Simulation summary

Ag₃CuSe₂ (space group R32, no. 155), -1.5% biaxial strain in the (11-20) plane, other dimensions held
functional: LDA
calculated Eg: 0.00 eV

In₄AlAsSb₄ (space group R3m, no. 160)
functional: GGA-PBEsol
mean atomic volume: 32.2 Å3/atom

VSe (space group P6₃/mmc, no. 194), +2.4% uniaxial strain along [1-100]
functional: GGA-PBEsol
remark: not the ground state
DOS near EF (about ±0.2 eV): 0.908 states/eV per atom
average electron speed at the Fermi level: 2.196 10⁵ m/s
spin polarization ratio near the Fermi energy: 44.61 %
max. atomic spin moment ms: 1.742 μB
strain-induced change in total energy: 1.775 meV atom⁻¹
uniaxial normal stress (compression negative): 1.755 GPa

MnCr2O8 (space group P-3), spins up-up-down
functional: r2SCAN+rVV10
max. atomic spin moment ms: 2.685 μB
energy relative to the solution from a ferromagnetic initial guess: 5.476 meV per Mn atom

1:2 ordered perovskite Ba₃MgTa₂O₉, at 9 GPa
functional: GGA-PBEsol
remark: doubtful
hole effective mass (harmonic mean over directions): 1.213 m_e

Ti₂FeIr₂CuGa₂ (space group P4̄m2, no. 115)
functional: BEEF-vdW
DOS near EF (about ±0.2 eV): 0.471 states/eV per atom
spin polarization ratio near the Fermi energy: 20.24 %
max. atomic spin moment ms: 1.558 μB

Pb₂ZnSTe₂ (space group I4/mmm, no. 139), at 4.5 GPa
functional: MS-PBEl
DOS near EF (about ±0.2 eV): 0.063 states/eV per atom

C₂H₆Zn (space group P2₁/c, no. 14)
functional: mTASK
calculated minimum direct band gap: 7.023 eV

Ga₄S₄SeTe (space group C2/m, no. 12), at 3 GPa
functional: GGA-PBEsol
DOS near EF (about ±0.2 eV): 0.411 states/eV per atom

SnGe₃STeSe₂ (space group Pm, no. 6), Pm order with 46% unlike pairs
functional: mBEEF
remark: doubtful: it includes the strain energy of another functional's geometry
energy relative to the Pm ordering with 62% unlike pairs: 12.22 meV atom⁻¹

Ag3AlF8 (space group C222)
functional: GGA-PBEsol
DOS near EF (about ±0.4 eV): 0.512 states/eV per atom

H₆SeSBr₂ (space group R3m, no. 160), -0.5% biaxial strain in the (0001) plane
functional: LDA
hole effective mass (harmonic mean over directions): 0.772 m_e

SrIr₂Si₂ (space group I4/mmm, no. 139), +3% uniaxial strain along [100]
functional: GGA-PBEsol
DOS near EF (about ±0.2 eV): 0.277 states/eV per atom
strain-induced change in total energy: 11.12 meV atom⁻¹
uniaxial normal stress (compression negative): 6.821 GPa

C₂₄H₁₀F₂₄N₁₀Rh₂ (space group P1̄, no. 2), at 0.5 GPa
functional: SevenNet-l3i5+D3(BJ) (machine-learned potential)
lowest Γ-point phonon frequency excluding acoustic modes (imaginary reported as negative): 24.14 cm-1

La₂VNiO₆ (space group R3̄, no. 148), +1% biaxial strain in the (0001) plane
functional: HSE
remark: not the ground state
net magnetic moment μ: 0.30 μB/atom

Cu₂AuIn₄ (space group C2/m, no. 12)
functional: SevenNet-l3i5 (machine-learned potential)
mean atomic volume: 21.5 Å3/atom